compound  symmetry  system  functional  bond distance r_Al–N (bond with the largest elongation, shear strain 0%) [Å]  bond distance r_Al–N (bond with the largest elongation, shear strain 1.4%) [Å]  bond distance r_Al–N (bond with the largest elongation, shear strain 3.5%) [Å]  bond distance r_Al–N (bond with the largest elongation, shear strain 7%) [Å]  bond distance r_Al–N (bond with the largest elongation, shear strain 10.5%) [Å]  bond distance r_Al–N (bond with the largest elongation, shear strain 14%) [Å]
AlN  P6<sub>3</sub>mc, hexagonal  wurtzite, (0001)[2-1-10] shear, all other stress components relaxed  DFT-r2SCAN  1.887  1.890  1.895  1.903  1.912  1.922